At the rev-vdW-DF2//r²SCAN+rVV10 level, the ligand transfer F* + SiBr(CH3)3 → Br* + SiF(CH3)3, which hands Br to a top Si atom (originally bonded to 3 O and 1 F) on α-cristobalite SiO₂(101) with an F coverage of 4.9 nm⁻² (1.63 nm² cell) (remark: not checked against measurements) shows an adsorption energy before reaction (negative if bound) of -0.37 eV, a reaction energy (from the separated reactants to the separated products) of 0.16 eV, a reaction energy (from the separated reactants to the adsorbed products, before desorption) of -0.11 eV and a desorption energy of the gaseous product of 0.27 eV.